Simulation summary

AlPO4 (I-4) was studied in SevenNet-l3i5 (machine-learned potential), where its energy relative to the P3121 phase equals -9.39 meV atom⁻¹.
Within PET-OMat-S (machine-learned potential), beta-quartz-type BeF2 is found to have an energy relative to the P3121 phase of 2.78 meV atom⁻¹.
GaPO4 (C2221) was studied in PBE, where its energy relative to the P3121 phase equals -5.33 meV atom⁻¹.
Within MACE-MPA-0 (machine-learned potential), AlNO4 (P21) is found to have an energy relative to the P3121 phase of -15.41 meV atom⁻¹.
Within PET-OMAD-S (machine-learned potential), Se (Pm-3m) (remark: doubtful: it includes the strain energy of another functional's geometry) is found to have an energy relative to the P3121 phase of 92.67 meV atom⁻¹.
Within LDA, Te (Pm-3m) (remark: doubtful: it includes the strain energy of another functional's geometry) is found to have an energy relative to the P3121 phase of 16.79 meV atom⁻¹.
α-cristobalite SiO2 (P41212) was studied in rigid-ion Morse (force field), where its energy relative to the P3121 phase equals 58.11 meV atom⁻¹.
TiO2 (P6222) was studied in PBEsol, where its energy relative to the P3121 phase equals 0.00 meV atom⁻¹.
FePO4 (Cmcm) was studied in LDA (remark: doubtful: it includes the strain energy of another functional's geometry), where its energy relative to the P3121 phase equals -92.60 meV atom⁻¹.
Within LDA, argutite (GeO2) is found to have an energy relative to the P3121 phase of -95.68 meV atom⁻¹.
Within LDA, rock-salt HgTe (started as rocksalt) (remark: doubtful: it includes the strain energy of another functional's geometry) is found to have an energy relative to the P3121 phase of -6.99 meV atom⁻¹.
zinc-blende HgSe (F-43m) was studied in PBE (remark: doubtful: it includes the strain energy of another functional's geometry), where its energy relative to the P3121 phase equals -157.9 meV atom⁻¹.